Calculated properties

We ran DFT (r2SCAN) on CoAgAl$_2$ [P4/mmm, no. 123] (biaxial ε$_∥$ = -1.2%, (001) plane) and found that its density of states within about 0.2 eV of the Fermi energy is 0.240 states/eV per atom, its mean Fermi velocity ⟨v$_F$⟩ is 8.716 10⁵ m/s, its electron spin polarization in an energy window around E$_F$ is 27.23 % and its largest local magnetic moment (spin contribution) is 0.699 μB.